Calculated properties

triclinic Li2GaVO4 (P-1, #2) by HSE06 -> max. abs. magnetic moment per V atom (within atomic spheres) 1.54 μB
trigonal CsRbZrF6 (P-31c, #163) by r2SCAN -> mean atomic volume 23.2 Å³ per atom